First-principles data

compound & case & theory & remark & net unpaired electron count at an internuclear distance of 2 Å & net unpaired electron count at an internuclear distance of 2.2 Å & net unpaired electron count at an internuclear distance of 2.4 Å & net unpaired electron count at an internuclear distance of 2.6 Å \\
\hline
an isolated pair of neutral In and Hf atoms & lowest electronic state found, spin-unrestricted & scalar-relativistic r2SCAN & spin-contaminated, so the true ground state's may differ & 1 & 1 & 3 & 3 \\